First-principles data

Ti2NbN3 in P-3m1, uniaxially strained by +0.75% along [0001] | GGA-PBE | ⟨ε_⊥⟩ -0.231 %
BaSr2Sn3O9 in P4/mmm, +1.6% uniaxial strain along [110] | r2SCAN meta-GGA | ⟨ε_⊥⟩ -0.380 %